compound; case; theory; remark; log10(sr) at 300 °C, with sr the reactive sticking coefficient without blocking by the layer
reaction Ir(MeCp)(chd)* → Ir(cyclo[CH2CHCHCHCHCH])(MeCp)* + H* on Ir(211) precovered with 7.7 CO per nm²; 1.82 nm² cell, chd: 1,3-cyclohexadiene; harmonic transition-state theory on optB88-vdW//rev-vdW-DF2; "the same calculation in rev-vdW-DF2 missed its lab check on clean surfaces' barriers; any barrier to entering the layer is left out; may be too fast, as any rise to the separated fragments isn't counted"; 0.0
dissociation of adsorbed CH3OH to adsorbed CH3 and OH on the Mo(110) surface with C6H6 preadsorbed at a coverage of 1.7 nm⁻²; surface cell area 1.75 nm²; harmonic transition-state theory on RPBE//rev-vdW-DF2; "the program warned about an electronic state; any barrier to entering the layer is left out"; -10.6